DFT results

GGA-PBE run on SnZr2HfO8 [P-4m2] finished: average electron effective mass = 0.46 m_0
optB88-vdW run on AuTeI [P2_1/c] finished: average electron effective mass = 0.80 m_0
GGA-PBE run on Zn2MgO3 [P3m1], at 16 gigapascals finished: average electron effective mass = 0.23 m_0
TPSS run on cesium strontium iodide [Pm-3m] finished: average electron effective mass = 0.34 m_0
r²SCAN+SOC run on InK2BO4 [F-43m] finished: average electron effective mass = 0.41 m_0
GGA-PBEsol run on ZrHfSiO6 [P2], +4.5% uniaxial strain along [010], other dimensions held finished: average electron effective mass = 0.66 m_0
r²SCAN run on AlB2N2P [P3m1] finished: average electron effective mass = 0.40 m_0
GGA-PBE run on GeHfN2 [R-3m] (remark: doubtful: the gap is so narrow that the bands may be inverted) finished: average electron effective mass = 0.60 m_0
SCAN run on LaSnAlTiO6 [F-43m] finished: average electron effective mass = 1.51 m_0
GGA-PBEsol run on In2Sc4YN7 [Cm], uniaxial strain ∥ [010]: +3.6%, transverse dimensions constant finished: average electron effective mass = 0.39 m_0
r²SCAN run on yttrium oxytelluride [I4/mmm], (001)-plane biaxial strain: -1% finished: average electron effective mass = 1.78 m_0
GGA-PBEsol run on Ti2PbCaO6 [P4mm], uniaxial strain ∥ [110]: +2.4%, transverse dimensions constant (remark: doubtful) finished: average electron effective mass = 0.72 m_0